Computed values

formula; system; functional; remark; smallest-magnitude principal value of the ⁸⁹Y hyperfine tensor [MHz]; intermediate-magnitude principal value of the ⁸⁹Y hyperfine tensor [MHz]; largest-magnitude principal component of A(⁸⁹Y) [MHz]
bixbyite yttrium(III) oxide; complex of a hafnium-on-yttrium substitution and the oxygen self-interstitial, charge 0, spin 1/2, on the Y site with 6 O at a mean 2.28 Å, about C1 symmetry, nucleus: Y with 7 O at 2.24 to 2.49 Å, 2.29 Å from the atom with the most spin; HSE06; "this charge is never the stable one; the isotropic part lacks core polarization"; 6.49; 8.19; 8.78